Computed values

At the B3PW91 level, Zn substituting for Nb in ferroelectric LiNbO3 in R3c (1 in 8) shows a theoretical gap between the highest occupied and lowest unoccupied levels of 2.320 eV, a total spin magnetic moment of the cell of 3 μB and a maximum atom-resolved spin moment of 0.725 μB. At the OFR2 level, Mg$_{7}$ScRh$_{2}$Ag$_{6}$ in #107 shows an electronic density of states near the Fermi level (within about 0.4 eV) of 0.334 states/eV per atom.